{"compound": "copper silver chloride CuAgCl2", "space_group": "P-4m2", "system": "at 2 GPa", "method": "GFN1-xTB (tight binding)", "remark": "doubtful: it relaxed to a cell whose proportions differ from the given one's by over 8%; without LO-TO splitting", "ω_max(Γ) [cm⁻¹]": 254}
{"compound": "HfWSi4", "space_group": "Amm2", "method": "PBE", "DOS near E_F (about ±0.2 eV) [states/eV per atom]": 0.569}
{"compound": "ordered Zr0.25Ti0.75S2", "space_group": "C222", "system": "-1% biaxial strain parallel to (001)", "method": "r2SCAN", "distance from Zr to its farthest first-shell neighbor [Å]": 2.520, "strain along the (001) plane normal [%]": 0.735}
{"compound": "ordered Ba0.5Sr0.5Zr0.5Ti0.5O3", "space_group": "Pmmm", "method": "r2SCAN", "calculated min. direct gap [eV]": 2.787}
{"compound": "Hf3ZrMo8", "space_group": "R3m", "system": "-1.6% biaxial strain in the (0001) plane", "method": "PBEsol", "strain along the (0001) plane normal [%]": 1.693}
{"compound": "AlGa2As2Sb", "space_group": "Imm2", "method": "PET-OMAD-S (machine-learned potential)", "remark": "without LO-TO splitting", "ω_max(Γ) [cm⁻¹]": 349}
{"compound": "Pt3Se4Te2", "system": "two-dimensional crystal", "method": "rev-vdW-DF2", "formation energy from the elements [eV/atom]": -0.3}
{"compound": "ordered Si0.125Ge0.875", "space_group": "P-43m", "system": "+0.8% biaxial strain parallel to (111)", "method": "PET-OMAD-S (machine-learned potential)", "lowest ω_opt(Γ) (< 0 if imaginary) [cm⁻¹]": 75.06}
{"compound": "iridium ruthenium chloride IrRuCl6", "system": "two-dimensional crystal, uniaxial ε = -1% along the shortest lattice translation", "method": "PBE", "DOS near E_F (about ±0.2 eV) [states/eV per atom]": 0.895, "spin polarization near E_F [%]": -95.97, "largest local spin magnetic moment μ_spin [Bohr magnetons]": 0.696, "strain energy per atom [meV per atom]": 0.358, "uniaxial membrane stress (negative in compression) [N/m]": -0.264}
{"compound": "yttrium scandium indium nitride YScInN3", "space_group": "Imm2", "method": "MACE-MPA-0 (machine-learned potential)", "formation energy from the elements [eV/atom]": -1.1}
{"compound": "ordered In0.4Al0.6P0.4As0.6", "space_group": "R3m", "system": "at 2 GPa", "method": "MACE-MPA-0+D3(BJ) (machine-learned potential)", "average volume per atom [Å³ per atom]": 23}
{"compound": "Na2O", "space_group": "Fm-3m", "system": "+2.4% uniaxial strain along [111]", "method": "LDA", "remark": "without LO-TO splitting", "ω_max(Γ) [cm⁻¹]": 312}
{"compound": "WTaS2Se2", "space_group": "P3m1", "system": "+0.75% biaxial strain parallel to (0001)", "method": "r2SCAN+rVV10", "average volume per atom [Å³ per atom]": 20}
{"compound": "Ru3PtGeSi3", "space_group": "Pm", "method": "PBE", "avg. NN distance at the Ru site (10 neighbors) [Å]": 2.683}
{"compound": "rubidium vanadium tungsten oxide Rb2VW3O12", "space_group": "Cm", "method": "r2SCAN", "largest local spin magnetic moment μ_spin [Bohr magnetons]": 0.930}
{"compound": "TaNbMo2C2", "space_group": "P3m1", "system": "P3m1 order with 30% unlike pairs", "method": "PBEsol", "remark": "doubtful: it includes the strain energy of another functional's geometry", "energy per atom referenced to the P3m1-ordered phase with 40% unlike pairs [meV per atom]": 4.161}